Calculated properties

Calculations on the recoil ejection of F from the surface of initially clean W(110) with 10.6 F atoms added per nm² (one trajectory with 5.636 eV imparted along the outward normal to the topmost atom, F, held to the surface by 2 F-W bonds, 0.85 nm² surface cell at 0 K) with r²SCAN molecular dynamics yield a kinetic energy of the F along the normal (at 7.4 fs) of 4.42 eV, a kinetic energy of the F along the normal (at 16.26 fs) of 2.77 eV, a kinetic energy of the F along the normal (at 25.55 fs) of 1.77 eV, a kinetic energy of the F along the normal (at 39.61 fs) of 1.15 eV and a kinetic energy of the F along the normal (at 56.31 fs) of 0.92 eV.

With r²SCAN molecular dynamics, we obtain for the recoil ejection of F from the surface of Si(100)-(2×1), with one H on each dimer atom, then modified (H replaced by F: 0.8 per nm²) (kick along the outward normal to the F atom, which has 1 F-Si bond to the surface and is outermost, 1.18 nm² cell at 0 K, one trajectory after a recoil of 6.766 eV) a kinetic energy of the F along the normal (at 6.78 fs) of 5.22 eV, a kinetic energy of the F along the normal (at 14.87 fs) of 3.39 eV, a kinetic energy of the F along the normal (at 23.87 fs) of 2.20 eV, a kinetic energy of the F along the normal (at 35.87 fs) of 1.43 eV, a kinetic energy of the F along the normal (at 49.37 fs) of 1.04 eV and a kinetic energy of the F along the normal (at 65.87 fs) of 0.85 eV.

Calculations on the recoil ejection of F from the surface of α-quartz SiO2(0001) with 9.7 geminal silanols per nm², then modified (added HF: 0.7 per nm²) (outward normal impulse on the fluorine atom, bound to 1 surface silicon atom and recessed 2.44 Å from the highest atom, recoil energy 10.22 eV, one trajectory in a 1.44 nm² cell at 0 K) with r²SCAN molecular dynamics yield a kinetic energy of the F along the normal (at 57.2 fs) of 1.59 eV and a kinetic energy of the F along the normal (at 70.7 fs) of 1.38 eV.

With r²SCAN molecular dynamics, we obtain for the recoil ejection of F from the surface of initially adsorbate-free TiN(100) slab with F added at an areal density of 16.8 nm⁻² (6.123 eV F recoil perpendicular to and away from the surface, outermost site, 1 F–Ti surface bond, cell area 0.71 nm², 0 K, one run) (remark: the fragment may still share charge with the slab where its flight was stopped) a kinetic energy of the F along the normal (at 7.14 fs) of 4.67 eV, a kinetic energy of the F along the normal (at 15.72 fs) of 3.05 eV, a kinetic energy of the F along the normal (at 24.42 fs) of 2.14 eV, a kinetic energy of the F along the normal (at 36.8 fs) of 1.60 eV and a kinetic energy of the F along the normal (at 50.74 fs) of 1.35 eV.